* tetragonal RuIr₂O₆ (P4₂/mnm): DFT-r2SCAN atomic volume 11 Å³/atom
* monoclinic Lu₂Mg₃O₆ (C2/m): DFT-r2SCAN magnetic moment per atom 0.0 μB/atom
* trigonal Cs₂PrTe₂I (P3̄m1): r2SCAN+rVV10 formation enthalpy -1.7 eV per atom
* trigonal MgScHfN₃ (P3₁12): DFT-HSE06 calculated direct band gap 2.48 eV, calculated energy gap including spin-orbit interaction 1.62 eV
* rhombohedral CaNiO₂ (R3̄m): r2SCAN+U magnetic moment per atom 0.0 μB/atom
* monoclinic ZrO(OH)₂ (P2₁/c): DFT-HSE06 calculated E_gap 6.0 eV
* Nb3V7O20 (P1): DFT-r2SCAN shear modulus G 101 GPa, Young's modulus E 261 GPa
* orthorhombic BePtBr₆ (C222₁): DFT-r2SCAN calculated E_gap 1.5 eV
* hexagonal Mg₂RhSi (P6₃/mmc): DFT-r2SCAN magnetic moment per atom 0.0 μB/atom
* orthorhombic Li₂ZnSe₂ (Pmm2): DFT-HSE06 calculated direct band gap 2.75 eV, calculated energy gap including spin-orbit interaction 2.62 eV
* Fe15Rh8B6 (Fm-3m): DFT-r2SCAN atomic volume 11 Å³/atom
* tetragonal CdBeS₂ (P4₁2₁2), substitutional P impurity at the S site: the study of a defect (r2SCAN+rVV10, against HSE06's band edges) defect formation enthalpy at mid-gap EF under the growth conditions most favourable to the defect 0.98 eV
* Rb2SrHfO4 (P2/c): DD-RSH-CAM with spin-orbit coupling calculated lowest direct band-to-band transition energy minus band gap in DD-RSH-CAM 0.10 eV
* rhombohedral Y₂Te₃ (R3̄m): r2SCAN+D4 shear modulus G 14 GPa, Young's modulus E 36 GPa
* SrRh2Bi2 (P4/nmm), (102) surface: r2SCAN+rVV10 surface energy γ 0.9 J/m²
* monoclinic Pd₆AsS (P2₁/c): DFT-HSE06 formation enthalpy -0.4 eV per atom
* trigonal Si₉O₁₇ (P3₁): DFT-r2SCAN shear modulus G 47 GPa, Young's modulus E 108 GPa
* orthorhombic Mo₃OsPt₂ (Pmma): DFT-PBEsol shear modulus G 174 GPa, Young's modulus E 442 GPa
* tetragonal Y₂CoOs₃Si₄ (P4₂/mcm): DFT-r2SCAN shear modulus G 95 GPa, Young's modulus E 241 GPa
* rhombohedral MgPS₃F (R3̄): DFT-r2SCAN ε_elec from r2SCAN 4.02
* Li2SrCaGa2N4 (P-1): PBE0 calculated direct band gap 3.95 eV, calculated energy gap including spin-orbit interaction 3.94 eV, mass density 4.53 g/cc, decomposition energy (negative if stable) 15 meV per atom
* tetragonal CaRh₂Ga₂ (I4/mmm): DFT-r2SCAN formation enthalpy -0.8 eV per atom
* cubic Pd₆Pb₂B (Fm3̄m): DFT-r2SCAN formation enthalpy -0.3 eV per atom
* monoclinic CaLa₂SnO₆ (P2₁/c): r2SCAN+rVV10 bulk elastic modulus 145 GPa
* tetragonal LaAlN (P4/nmm): DFT-HSE06 calculated E_gap 0.0 eV
* trigonal Mg₂Al₂Si₆C₇O₃(101̄0) slab (P3̄m1): r2SCAN+rVV10 surface energy γ 3.0 J/m²
* monoclinic ordered PtAs₀.₅P₁.₅ (Pm): r2SCAN+rVV10 formation enthalpy -0.7 eV per atom
* cubic RhPtGe (F4̄3m): DFT-r2SCAN calculated E_gap 0.0 eV
* hexagonal HfIr₃ (P6₃/mmc): DFT-r2SCAN rms Fermi velocity 4.29 10⁵ m/s, plasma frequency along the a axis 4.57 eV, ωp,b 4.57 eV, plasma energy along the c direction 4.87 eV
* Sc4SiTe4 (I4/m): DFT-r2SCAN atomic volume 27 Å³/atom
* Sc3Ta2Pb2B8 (P-6m2): a learned potential, on slabs that it relaxed and DFT didn't area-weighted surface energy of the Wulff shape (MLIP-relaxed slabs, no DFT relaxation) 0.98 J/m², area fraction of the dominant facet family in the Wulff shape (MLIP-relaxed slabs, no DFT relaxation) 72 %, flatness of the Wulff construction from slabs optimized with a machine-learned interatomic potential and not with DFT 4.84, Wulff shape elongation (MLIP-relaxed slabs, no DFT relaxation) 1, Wulff shape sphericity (MLIP-relaxed slabs, no DFT relaxation) 0.62
* Ag2Hg4Ni3F30 (P-3): r2SCAN+rVV10 shear modulus G 12 GPa, Young's modulus E 33 GPa